Computed values

DFT-r2SCAN predicts that a H-for-N substitution (HN) in theta-tantalum nitride (5.56% H substitution) has a lattice constant a of 2.939 Å, a lattice constant c of 2.884 Å, a mean distance from the doped site to its 6 nearest neighbours of 2.238 Å and a change in volume per atom of 0.179 %.
DFT-r2SCAN gives Sn substituting for Si (site 5 of 8) in GeSi8C in Cm (2.08% Sn) a lattice constant a of 19.41 Å, a lattice constant b of 3.710 Å, a lattice constant c of 5.254 Å, a mean distance from the doped site to its 4 nearest neighbours of 2.516 Å and a change in volume per atom of 0.965 %.